With HSE06 on r²SCAN geometries, we obtain for a metal with a share of the trapped electrons at interstitial H (charge -1; with two electrons trapped on metals) in amorphous InGaZnO4 (cooled at 270 K/ps) (remark: such values missed their lab check; a learned potential made the glass; most sites may ionize in a larger cell; some sites include a lasting rearrangement of the glass; most sites are probably less stable than at charge +1) a mean abs(C_Q) of ⁶⁷Zn for 7 sites with Zn as that atom of 21.6 MHz, an unsigned ⁶⁷Zn QCC (C_Q), min. over 7 Zn sites of 8.9 MHz, a largest absolute ⁶⁷Zn NQCC (C_Q) of 7 sites with Zn in that position of 30.3 MHz and a 1σ spread in the magnitude of C_Q(⁶⁷Zn) across 7 Zn sites of 7.0 MHz.

With HSE06 on r²SCAN geometries, we obtain for the nearest metal to an H on metal at an O vacancy holding one H (charge +1) in non-crystalline In-Zn oxide of metal composition In:Zn = 1:1 (remark: such values missed their lab check; a learned potential made the glass; some sites include a lasting rearrangement of the glass) a mean abs(C_Q) of ⁶⁷Zn for 6 sites with Zn as that atom of 21.9 MHz, an unsigned ⁶⁷Zn QCC (C_Q), min. over 6 Zn sites of 10.7 MHz, a largest absolute ⁶⁷Zn NQCC (C_Q) of 6 sites with Zn in that position of 32.5 MHz and a 1σ spread in the magnitude of C_Q(⁶⁷Zn) across 6 Zn sites of 7.7 MHz.

Calculations on the nearest metal to an H on metal at an O vacancy holding two H (charge 0) in amorphous In-Ga-Zn oxide (In:Ga:Zn = 1:1:4) with DFT-r2SCAN (remark: such values missed their lab check; a learned potential made the glass; some sites include a lasting rearrangement of the glass) yield a mean abs(C_Q) of ⁶⁷Zn for 5 sites with Zn as that atom of 14.0 MHz, an unsigned ⁶⁷Zn QCC (C_Q), min. over 5 Zn sites of 9.5 MHz, a largest absolute ⁶⁷Zn NQCC (C_Q) of 5 sites with Zn in that position of 20.2 MHz and a 1σ spread in the magnitude of C_Q(⁶⁷Zn) across 5 Zn sites of 4.6 MHz.

Calculations on the nearest metal to an H on metal at interstitial H (charge -1) in amorphous oxide with a metal composition of In:Ga:Zn = 5:1:6 with HSE06 on r²SCAN geometries (remark: such values missed their lab check; a learned potential made the glass; some sites include a lasting rearrangement of the glass; most sites probably have a lower form) yield a mean abs(C_Q) of ⁶⁷Zn for 9 sites with Zn as that atom of 20.6 MHz, an unsigned ⁶⁷Zn QCC (C_Q), min. over 9 Zn sites of 9.4 MHz, a largest absolute ⁶⁷Zn NQCC (C_Q) of 9 sites with Zn in that position of 30.2 MHz and a 1σ spread in the magnitude of C_Q(⁶⁷Zn) across 9 Zn sites of 7.6 MHz.

With LAK on r²SCAN geometries, we obtain for a metal with a share of the trapped electrons at interstitial H (charge -1; with two electrons trapped on metals) in amorphous oxide with a metal composition of In:Ga:Zn = 2:1:2 (remark: such values missed their lab check; a learned potential made the glass; some sites may ionize in a larger cell; most sites include a lasting rearrangement of the glass; most sites are probably less stable than at charge +1) a mean abs(C_Q) of ⁶⁷Zn for 9 sites with Zn as that atom of 21.5 MHz, an unsigned ⁶⁷Zn QCC (C_Q), min. over 9 Zn sites of 12.3 MHz, a largest absolute ⁶⁷Zn NQCC (C_Q) of 9 sites with Zn in that position of 32.4 MHz and a 1σ spread in the magnitude of C_Q(⁶⁷Zn) across 9 Zn sites of 6.9 MHz.

Calculations on the nearest metal to an H on metal at interstitial H (charge -1) in amorphous In-Ga-Zn oxide (In:Ga:Zn = 1:2:1) with HSE06 on r²SCAN geometries (remark: such values missed their lab check; a learned potential made the glass; most sites include a lasting rearrangement of the glass; most sites probably have a lower form) yield a mean abs(C_Q) of ⁶⁷Zn for 8 sites with Zn as that atom of 24.2 MHz, an unsigned ⁶⁷Zn QCC (C_Q), min. over 8 Zn sites of 13.0 MHz, a largest absolute ⁶⁷Zn NQCC (C_Q) of 8 sites with Zn in that position of 37.0 MHz, a 1σ spread in the magnitude of C_Q(⁶⁷Zn) across 8 Zn sites of 8.0 MHz, a mean absolute ⁷¹Ga quadrupolar coupling constant C_Q over 5 sites where that atom is Ga of 21.2 MHz and a ⁷¹Ga nuclear quadrupole coupling constant C_Q (smallest absolute value, 5 sites with Ga in that position) of 9.4 MHz.

Calculations on the nearest metal to an H on metal at an O vacancy holding one H (charge -1; with two electrons trapped on metals) in amorphous In-Ga-Zn oxide (In:Ga:Zn = 2:1:3) with LAK on r²SCAN geometries (remark: such values missed their lab check; a learned potential made the glass; some sites may ionize in a larger cell; some sites include a lasting rearrangement of the glass; most sites are probably less stable than at charge +1) yield a mean abs(C_Q) of ⁶⁷Zn for 5 sites with Zn as that atom of 27.8 MHz, an unsigned ⁶⁷Zn QCC (C_Q), min. over 5 Zn sites of 23.0 MHz, a largest absolute ⁶⁷Zn NQCC (C_Q) of 5 sites with Zn in that position of 38.5 MHz and a 1σ spread in the magnitude of C_Q(⁶⁷Zn) across 5 Zn sites of 6.2 MHz.

With LAK on r²SCAN geometries, we obtain for the nearest metal to an H on metal at an O vacancy holding one H (charge -1; with two electrons trapped on metals) in amorphous oxide with a metal composition of In:Ga:Zn = 3:1:2 (remark: such values missed their lab check; a learned potential made the glass; some sites may ionize in a larger cell; most sites are probably less stable than at charge +1) a mean abs(C_Q) of ⁶⁷Zn for 4 sites with Zn as that atom of 19.2 MHz, an unsigned ⁶⁷Zn QCC (C_Q), min. over 4 Zn sites of 15.1 MHz, a largest absolute ⁶⁷Zn NQCC (C_Q) of 4 sites with Zn in that position of 21.8 MHz and a 1σ spread in the magnitude of C_Q(⁶⁷Zn) across 4 Zn sites of 2.9 MHz.

Calculations on the nearest metal to an H on metal at interstitial H (charge -1) in amorphous In-Ga-Zn oxide (In:Ga:Zn = 1:3:2) with LAK on r²SCAN geometries (remark: such values missed their lab check; a learned potential made the glass; some sites aren't minima in HSE06; some sites include a lasting rearrangement of the glass; most sites probably have a lower form) yield a mean abs(C_Q) of ⁶⁷Zn for 10 sites with Zn as that atom of 23.1 MHz, an unsigned ⁶⁷Zn QCC (C_Q), min. over 10 Zn sites of 6.3 MHz, a largest absolute ⁶⁷Zn NQCC (C_Q) of 10 sites with Zn in that position of 35.5 MHz and a 1σ spread in the magnitude of C_Q(⁶⁷Zn) across 10 Zn sites of 8.2 MHz.

Calculations on the nearest metal to an H on metal at interstitial H (charge -1) in non-crystalline Ga-Zn oxide of metal composition Ga:Zn = 1:2 with LAK on r²SCAN geometries (remark: such values missed their lab check; a learned potential made the glass; some sites include a lasting rearrangement of the glass; most sites probably have a lower form) yield a mean abs(C_Q) of ⁶⁷Zn for 6 sites with Zn as that atom of 21.8 MHz, an unsigned ⁶⁷Zn QCC (C_Q), min. over 6 Zn sites of 17.1 MHz, a largest absolute ⁶⁷Zn NQCC (C_Q) of 6 sites with Zn in that position of 26.2 MHz and a 1σ spread in the magnitude of C_Q(⁶⁷Zn) across 6 Zn sites of 4.0 MHz.

Calculations on the metal atom (of those within 4 Å) whose 1s level changes most at an O vacancy (charge +2) in amorphous In-Zn oxide (In:Zn = 1:2) with DFT-r2SCAN (remark: such values missed their lab check; a learned potential made the glass; some sites include a lasting rearrangement of the glass) yield a mean abs(C_Q) of ⁶⁷Zn for 4 sites with Zn as that atom of 53.1 MHz, an unsigned ⁶⁷Zn QCC (C_Q), min. over 4 Zn sites of 48.1 MHz, a largest absolute ⁶⁷Zn NQCC (C_Q) of 4 sites with Zn in that position of 55.5 MHz and a 1σ spread in the magnitude of C_Q(⁶⁷Zn) across 4 Zn sites of 3.5 MHz.

Calculations on the metal atom (of those within 4 Å) whose 1s level changes most at interstitial H (charge +1) in amorphous oxide with a metal composition of In:Ga:Zn = 2:2:1 with HSE06 on r²SCAN geometries (remark: such values missed their lab check; a learned potential made the glass; some sites include a lasting rearrangement of the glass) yield a mean abs(C_Q) of ⁶⁷Zn for 10 sites with Zn as that atom of 23.7 MHz, an unsigned ⁶⁷Zn QCC (C_Q), min. over 10 Zn sites of 13.1 MHz, a largest absolute ⁶⁷Zn NQCC (C_Q) of 10 sites with Zn in that position of 34.7 MHz, a 1σ spread in the magnitude of C_Q(⁶⁷Zn) across 10 Zn sites of 6.1 MHz, a mean absolute ⁷¹Ga quadrupolar coupling constant C_Q over 11 sites where that atom is Ga of 22.4 MHz and a ⁷¹Ga nuclear quadrupole coupling constant C_Q (smallest absolute value, 11 sites with Ga in that position) of 13.1 MHz.

Calculations on the nearest metal to an H on metal at an O vacancy holding one H (charge +1) in amorphous oxide with a metal composition of In:Ga:Zn = 2:1:1 with DFT-r2SCAN (remark: such values missed their lab check; a learned potential made the glass; some sites include a lasting rearrangement of the glass) yield a mean abs(C_Q) of ⁶⁷Zn for 6 sites with Zn as that atom of 21.2 MHz, an unsigned ⁶⁷Zn QCC (C_Q), min. over 6 Zn sites of 15.4 MHz, a largest absolute ⁶⁷Zn NQCC (C_Q) of 6 sites with Zn in that position of 32.1 MHz and a 1σ spread in the magnitude of C_Q(⁶⁷Zn) across 6 Zn sites of 5.9 MHz.

With LAK on r²SCAN geometries, we obtain for the nearest metal to an H on metal at an O vacancy holding one H (charge +1) in non-crystalline Ga-Zn oxide of metal composition Ga:Zn = 1:1 (remark: such values missed their lab check; a learned potential made the glass; some sites include a lasting rearrangement of the glass) a mean abs(C_Q) of ⁶⁷Zn for 4 sites with Zn as that atom of 16.5 MHz, an unsigned ⁶⁷Zn QCC (C_Q), min. over 4 Zn sites of 8.2 MHz, a largest absolute ⁶⁷Zn NQCC (C_Q) of 4 sites with Zn in that position of 23.1 MHz and a 1σ spread in the magnitude of C_Q(⁶⁷Zn) across 4 Zn sites of 6.2 MHz.

Calculations on a metal with a share of the trapped electrons at an O vacancy (charge 0) in amorphous In-Zn oxide (In:Zn = 1:5) with DFT-r2SCAN (remark: such values missed their lab check; a learned potential made the glass; some sites may ionize in a larger cell) yield a mean abs(C_Q) of ⁶⁷Zn for 9 sites with Zn as that atom of 17.7 MHz, an unsigned ⁶⁷Zn QCC (C_Q), min. over 9 Zn sites of 9.3 MHz, a largest absolute ⁶⁷Zn NQCC (C_Q) of 9 sites with Zn in that position of 41.1 MHz and a 1σ spread in the magnitude of C_Q(⁶⁷Zn) across 9 Zn sites of 9.4 MHz.

Calculations on the nearest metal to an H on metal at an O vacancy holding one H (charge +1) in amorphous In-Ga-Zn oxide (In:Ga:Zn = 1:1:2) with DFT-r2SCAN (remark: such values missed their lab check; a learned potential made the glass; some sites include a lasting rearrangement of the glass) yield a mean abs(C_Q) of ⁶⁷Zn for 9 sites with Zn as that atom of 24.4 MHz, an unsigned ⁶⁷Zn QCC (C_Q), min. over 9 Zn sites of 19.5 MHz, a largest absolute ⁶⁷Zn NQCC (C_Q) of 9 sites with Zn in that position of 40.1 MHz, a 1σ spread in the magnitude of C_Q(⁶⁷Zn) across 9 Zn sites of 7.3 MHz, a mean absolute ⁷¹Ga quadrupolar coupling constant C_Q over 5 sites where that atom is Ga of 15.3 MHz and a ⁷¹Ga nuclear quadrupole coupling constant C_Q (smallest absolute value, 5 sites with Ga in that position) of 12.1 MHz.